- neon–tantalum neutral-atom pair in isolation, lowest-lying state found, unrestricted orbitals: scalar-relativistic r2SCAN expectation value of the total spin-squared operator S² at r = 1.2 Å 0.76, expectation value of the total spin-squared operator S² at r = 1.3 Å 3.79, expectation value of the total spin-squared operator S² at r = 1.4 Å 3.79, expectation value of the total spin-squared operator S² at r = 1.5 Å 3.79, expectation value of the total spin-squared operator S² at r = 1.6 Å 3.81, expectation value of the total spin-squared operator S² at r = 1.8 Å 3.78
- argon–potassium neutral-atom pair in isolation, lowest-lying state found, unrestricted orbitals: scalar-relativistic r2SCAN expectation value of the total spin-squared operator S² at r = 0.45 Å 0.75, expectation value of the total spin-squared operator S² at r = 0.5 Å 0.93, expectation value of the total spin-squared operator S² at r = 0.6 Å 3.76, expectation value of the total spin-squared operator S² at r = 0.7 Å 1.75, expectation value of the total spin-squared operator S² at r = 0.8 Å 3.75, expectation value of the total spin-squared operator S² at r = 0.9 Å 3.75
- zirconium–antimony neutral-atom pair in isolation, lowest-lying state found, unrestricted orbitals: scalar-relativistic r2SCAN expectation value of the total spin-squared operator S² at r = 1.4 Å 3.77, expectation value of the total spin-squared operator S² at r = 1.5 Å 3.77, expectation value of the total spin-squared operator S² at r = 1.6 Å 3.76, expectation value of the total spin-squared operator S² at r = 1.8 Å 3.77, expectation value of the total spin-squared operator S² at r = 2 Å 0.76, expectation value of the total spin-squared operator S² at r = 2.2 Å 0.76
- argon–tin neutral-atom pair in isolation, lowest-lying state found, unrestricted orbitals: scalar-relativistic r2SCAN expectation value of the total spin-squared operator S² at r = 0.25 Å 0.00, expectation value of the total spin-squared operator S² at r = 0.3 Å 0.00, expectation value of the total spin-squared operator S² at r = 0.35 Å 0.00, expectation value of the total spin-squared operator S² at r = 0.4 Å 0.00, expectation value of the total spin-squared operator S² at r = 0.45 Å 2.01, expectation value of the total spin-squared operator S² at r = 0.5 Å 6.01
- phosphorus–krypton neutral-atom pair in isolation, lowest-lying state found, unrestricted orbitals: scalar-relativistic r2SCAN expectation value of the total spin-squared operator S² at r = 3 Å 3.75, expectation value of the total spin-squared operator S² at r = 3.25 Å 3.75, expectation value of the total spin-squared operator S² at r = 3.5 Å 3.75
- an isolated pair of neutral N and Fe atoms, lowest electronic state found, spin-unrestricted: scalar-relativistic r2SCAN expectation value of the total spin-squared operator S² at r = 0.4 Å 3.75, expectation value of the total spin-squared operator S² at r = 0.45 Å 3.75, expectation value of the total spin-squared operator S² at r = 0.5 Å 3.75, expectation value of the total spin-squared operator S² at r = 0.6 Å 0.75, expectation value of the total spin-squared operator S² at r = 0.7 Å 0.75, expectation value of the total spin-squared operator S² at r = 0.8 Å 0.75
- manganese–iodine neutral-atom pair in isolation, lowest-lying state found, unrestricted orbitals: scalar-relativistic r2SCAN expectation value of the total spin-squared operator S² at r = 0.7 Å 2.01, expectation value of the total spin-squared operator S² at r = 0.8 Å 0.00, expectation value of the total spin-squared operator S² at r = 0.9 Å 0.00, expectation value of the total spin-squared operator S² at r = 1 Å 2.01, expectation value of the total spin-squared operator S² at r = 1.1 Å 2.02, expectation value of the total spin-squared operator S² at r = 1.2 Å 6.01
- nitrogen–nickel neutral-atom pair in isolation, lowest-lying state found, unrestricted orbitals: scalar-relativistic r2SCAN expectation value of the total spin-squared operator S² at r = 0.125 Å 0.76, expectation value of the total spin-squared operator S² at r = 0.15 Å 0.77, expectation value of the total spin-squared operator S² at r = 0.2 Å 0.77, expectation value of the total spin-squared operator S² at r = 0.25 Å 0.77, expectation value of the total spin-squared operator S² at r = 0.3 Å 0.77, expectation value of the total spin-squared operator S² at r = 0.35 Å 0.77
- arsenic–silver neutral-atom pair in isolation, lowest-lying state found, unrestricted orbitals: scalar-relativistic r2SCAN expectation value of the total spin-squared operator S² at r = 0.8 Å 0.00, expectation value of the total spin-squared operator S² at r = 0.9 Å 0.00, expectation value of the total spin-squared operator S² at r = 1 Å 2.01, expectation value of the total spin-squared operator S² at r = 1.1 Å 2.01, expectation value of the total spin-squared operator S² at r = 1.2 Å 2.01, expectation value of the total spin-squared operator S² at r = 1.3 Å 2.01
- an isolated pair of neutral He and Ru atoms, lowest electronic state found, spin-unrestricted: scalar-relativistic r2SCAN expectation value of the total spin-squared operator S² at r = 0.07 Å 0.00, expectation value of the total spin-squared operator S² at r = 0.1 Å 0.00, expectation value of the total spin-squared operator S² at r = 0.125 Å 2.00, expectation value of the total spin-squared operator S² at r = 0.15 Å 2.00, expectation value of the total spin-squared operator S² at r = 0.2 Å 0.52, expectation value of the total spin-squared operator S² at r = 0.25 Å 2.00
- calcium–gold neutral-atom pair in isolation, lowest-lying state found, unrestricted orbitals: scalar-relativistic r2SCAN expectation value of the total spin-squared operator S² at r = 0.3 Å 0.75, expectation value of the total spin-squared operator S² at r = 0.35 Å 0.75, expectation value of the total spin-squared operator S² at r = 0.4 Å 0.75, expectation value of the total spin-squared operator S² at r = 0.45 Å 0.76, expectation value of the total spin-squared operator S² at r = 0.5 Å 3.76, expectation value of the total spin-squared operator S² at r = 0.6 Å 3.75
- fluorine–cadmium neutral-atom pair in isolation, lowest-lying state found, unrestricted orbitals: scalar-relativistic r2SCAN expectation value of the total spin-squared operator S² at r = 0.5 Å 0.76, expectation value of the total spin-squared operator S² at r = 0.6 Å 0.75, expectation value of the total spin-squared operator S² at r = 0.7 Å 0.76, expectation value of the total spin-squared operator S² at r = 0.8 Å 0.76, expectation value of the total spin-squared operator S² at r = 0.9 Å 0.76, expectation value of the total spin-squared operator S² at r = 1 Å 0.75
- chlorine–cadmium neutral-atom pair in isolation, lowest-lying state found, unrestricted orbitals: scalar-relativistic r2SCAN (remark: the basis may hold a barely bound electron too tightly) expectation value of the total spin-squared operator S² at r = 0.45 Å 0.75
- an isolated pair of neutral Mo and Sb atoms, lowest electronic state found, spin-unrestricted: scalar-relativistic r2SCAN expectation value of the total spin-squared operator S² at r = 2.4 Å 4.70
- tellurium–bismuth neutral-atom pair in isolation, lowest-lying state found, unrestricted orbitals: scalar-relativistic r2SCAN expectation value of the total spin-squared operator S² at r = 1.5 Å 0.76, expectation value of the total spin-squared operator S² at r = 1.6 Å 0.76, expectation value of the total spin-squared operator S² at r = 1.8 Å 0.76, expectation value of the total spin-squared operator S² at r = 2 Å 0.76, expectation value of the total spin-squared operator S² at r = 2.2 Å 0.76, expectation value of the total spin-squared operator S² at r = 2.4 Å 0.76
- an isolated pair of neutral Ag and W atoms, lowest electronic state found, spin-unrestricted: scalar-relativistic r2SCAN expectation value of the total spin-squared operator S² at r = 0.4 Å 1.78, expectation value of the total spin-squared operator S² at r = 0.45 Å 3.76, expectation value of the total spin-squared operator S² at r = 0.5 Å 3.76, expectation value of the total spin-squared operator S² at r = 0.6 Å 8.76, expectation value of the total spin-squared operator S² at r = 0.7 Å 4.08, expectation value of the total spin-squared operator S² at r = 0.8 Å 3.78
- an isolated pair of neutral Mn and Cu atoms, lowest electronic state found, spin-unrestricted: scalar-relativistic r2SCAN expectation value of the total spin-squared operator S² at r = 0.25 Å 2.01, expectation value of the total spin-squared operator S² at r = 0.3 Å 2.04, expectation value of the total spin-squared operator S² at r = 0.35 Å 2.01, expectation value of the total spin-squared operator S² at r = 0.4 Å 2.02, expectation value of the total spin-squared operator S² at r = 0.45 Å 2.01, expectation value of the total spin-squared operator S² at r = 0.5 Å 2.49
- an isolated pair of neutral Te and Cs atoms, lowest electronic state found, spin-unrestricted: scalar-relativistic r2SCAN expectation value of the total spin-squared operator S² at r = 1.4 Å 0.75, expectation value of the total spin-squared operator S² at r = 1.5 Å 0.75, expectation value of the total spin-squared operator S² at r = 1.6 Å 0.75, expectation value of the total spin-squared operator S² at r = 1.8 Å 0.75, expectation value of the total spin-squared operator S² at r = 2 Å 0.75, expectation value of the total spin-squared operator S² at r = 2.2 Å 0.75
- magnesium–platinum neutral-atom pair in isolation, lowest-lying state found, unrestricted orbitals: scalar-relativistic r2SCAN expectation value of the total spin-squared operator S² at r = 0.6 Å 2.05, expectation value of the total spin-squared operator S² at r = 0.7 Å 2.02, expectation value of the total spin-squared operator S² at r = 0.8 Å 2.03, expectation value of the total spin-squared operator S² at r = 0.9 Å 2.01, expectation value of the total spin-squared operator S² at r = 1 Å 2.01, expectation value of the total spin-squared operator S² at r = 1.1 Å 2.01
- hafnium–iridium neutral-atom pair in isolation, lowest-lying state found, unrestricted orbitals: scalar-relativistic r2SCAN expectation value of the total spin-squared operator S² at r = 1.6 Å 0.76, expectation value of the total spin-squared operator S² at r = 1.8 Å 0.76, expectation value of the total spin-squared operator S² at r = 2 Å 0.77
- an isolated pair of neutral Li and Os atoms, lowest electronic state found, spin-unrestricted: scalar-relativistic r2SCAN expectation value of the total spin-squared operator S² at r = 0.9 Å 0.76, expectation value of the total spin-squared operator S² at r = 1 Å 0.76, expectation value of the total spin-squared operator S² at r = 1.1 Å 0.76, expectation value of the total spin-squared operator S² at r = 1.2 Å 0.77, expectation value of the total spin-squared operator S² at r = 1.3 Å 3.83, expectation value of the total spin-squared operator S² at r = 1.4 Å 3.83
- an isolated pair of neutral K and Br atoms, lowest electronic state found, spin-unrestricted: scalar-relativistic r2SCAN expectation value of the total spin-squared operator S² at r = 1.1 Å 2.00, expectation value of the total spin-squared operator S² at r = 1.2 Å 0.00, expectation value of the total spin-squared operator S² at r = 1.3 Å 0.00, expectation value of the total spin-squared operator S² at r = 1.4 Å 2.00, expectation value of the total spin-squared operator S² at r = 1.5 Å 0.24, expectation value of the total spin-squared operator S² at r = 1.6 Å 0.00
- strontium–bismuth neutral-atom pair in isolation, lowest-lying state found, unrestricted orbitals: scalar-relativistic r2SCAN expectation value of the total spin-squared operator S² at r = 1.4 Å 0.75, expectation value of the total spin-squared operator S² at r = 1.5 Å 0.75, expectation value of the total spin-squared operator S² at r = 1.6 Å 0.75, expectation value of the total spin-squared operator S² at r = 1.8 Å 0.75, expectation value of the total spin-squared operator S² at r = 2 Å 0.76, expectation value of the total spin-squared operator S² at r = 2.2 Å 0.76
- carbon–sulfur neutral-atom pair in isolation, lowest-lying state found, unrestricted orbitals: scalar-relativistic r2SCAN (remark: the basis may hold a barely bound electron too tightly) expectation value of the total spin-squared operator S² at r = 0.15 Å 2.00
- silicon–tellurium neutral-atom pair in isolation, lowest-lying state found, unrestricted orbitals: scalar-relativistic r2SCAN expectation value of the total spin-squared operator S² at r = 0.6 Å 0.00, expectation value of the total spin-squared operator S² at r = 0.7 Å 0.00, expectation value of the total spin-squared operator S² at r = 0.8 Å 0.00, expectation value of the total spin-squared operator S² at r = 0.9 Å 0.00, expectation value of the total spin-squared operator S² at r = 1 Å 0.00, expectation value of the total spin-squared operator S² at r = 1.1 Å 0.00
- fluorine–silicon neutral-atom pair in isolation, lowest-lying state found, unrestricted orbitals: scalar-relativistic r2SCAN expectation value of the total spin-squared operator S² at r = 0.35 Å 0.77, expectation value of the total spin-squared operator S² at r = 0.4 Å 0.77, expectation value of the total spin-squared operator S² at r = 0.45 Å 0.77, expectation value of the total spin-squared operator S² at r = 0.5 Å 0.76, expectation value of the total spin-squared operator S² at r = 0.6 Å 0.76, expectation value of the total spin-squared operator S² at r = 0.7 Å 3.75
- an isolated pair of neutral Rb and Tl atoms, lowest electronic state found, spin-unrestricted: scalar-relativistic r2SCAN expectation value of the total spin-squared operator S² at r = 0.8 Å 2.03, expectation value of the total spin-squared operator S² at r = 0.9 Å 2.02, expectation value of the total spin-squared operator S² at r = 1 Å 2.02, expectation value of the total spin-squared operator S² at r = 1.1 Å 2.01, expectation value of the total spin-squared operator S² at r = 1.2 Å 2.01, expectation value of the total spin-squared operator S² at r = 1.3 Å 2.01
- an isolated pair of neutral Cd and Hg atoms, lowest electronic state found, spin-unrestricted: scalar-relativistic r2SCAN expectation value of the total spin-squared operator S² at r = 1.5 Å 2.01, expectation value of the total spin-squared operator S² at r = 1.6 Å 0.00, expectation value of the total spin-squared operator S² at r = 1.8 Å 0.00, expectation value of the total spin-squared operator S² at r = 2 Å 0.00, expectation value of the total spin-squared operator S² at r = 2.2 Å 0.00, expectation value of the total spin-squared operator S² at r = 2.4 Å 0.00
- argon–mercury neutral-atom pair in isolation, lowest-lying state found, unrestricted orbitals: scalar-relativistic r2SCAN expectation value of the total spin-squared operator S² at r = 1.3 Å 0.00, expectation value of the total spin-squared operator S² at r = 1.4 Å 0.00, expectation value of the total spin-squared operator S² at r = 1.5 Å 0.00, expectation value of the total spin-squared operator S² at r = 1.6 Å 0.00, expectation value of the total spin-squared operator S² at r = 1.8 Å 0.00, expectation value of the total spin-squared operator S² at r = 2 Å 0.00
- zinc–germanium neutral-atom pair in isolation, lowest-lying state found, unrestricted orbitals: scalar-relativistic r2SCAN expectation value of the total spin-squared operator S² at r = 0.25 Å 0.00, expectation value of the total spin-squared operator S² at r = 0.3 Å 0.00, expectation value of the total spin-squared operator S² at r = 0.35 Å 2.00, expectation value of the total spin-squared operator S² at r = 0.4 Å 2.00, expectation value of the total spin-squared operator S² at r = 0.45 Å 2.00, expectation value of the total spin-squared operator S² at r = 0.5 Å 0.00
- an isolated pair of neutral Br and Hg atoms, lowest electronic state found, spin-unrestricted: scalar-relativistic r2SCAN expectation value of the total spin-squared operator S² at r = 0.8 Å 0.76, expectation value of the total spin-squared operator S² at r = 0.9 Å 0.75, expectation value of the total spin-squared operator S² at r = 1 Å 0.75, expectation value of the total spin-squared operator S² at r = 1.1 Å 0.75, expectation value of the total spin-squared operator S² at r = 1.2 Å 0.75, expectation value of the total spin-squared operator S² at r = 1.3 Å 0.75
- zirconium–barium neutral-atom pair in isolation, lowest-lying state found, unrestricted orbitals: scalar-relativistic r2SCAN expectation value of the total spin-squared operator S² at r = 0.35 Å 0.00, expectation value of the total spin-squared operator S² at r = 0.4 Å 0.00, expectation value of the total spin-squared operator S² at r = 0.45 Å 2.00, expectation value of the total spin-squared operator S² at r = 0.5 Å 6.01, expectation value of the total spin-squared operator S² at r = 0.6 Å 0.00, expectation value of the total spin-squared operator S² at r = 0.7 Å 2.31